Compound; Space group; System; Method; Remark; Result; experimental value
CaPtAl; Pbcm, no. 57; -; r2SCAN+SOC; -; density of states within about 0.4 eV of the Fermi level 0.422 states/eV per atom; -
CoSi(100); Pnma, no. 62; 10.6 Å thick film; LDA; -; work function 5.13 eV; CoSi (P213): work function = 4.87 eV (polycrystal)
Cd₂Hg₂ZnS₅(010); Cm, no. 8; 4.1 Å thick film; optB88-vdW; doubtful: it includes the strain energy of another functional's geometry; surface energy 0.41 J/m2; -
MgZnPb₆S₆Se₂; Imm2, no. 44; -; HSE06; doubtful: the cell and its end members may not have kept one structure; energy of mixing from MgPb3S3Se and ZnPb3S3Se in the Amm2 structure 0.352 meV/atom; -